According to r²SCAN+D3(BJ)-ATM, Cu2 Ga1 In1 Se4 [I-4, tetragonal] (uniaxial [110] strain of +1%) has an atomic volume of 23.0 Å^3/atom.

At the r2SCAN meta-GGA level, Al1 B4 Mg1 [P6/mmm, hexagonal] ((1,1) superlattice) shows a ρ(300 K) of 3.7 μΩ-cm.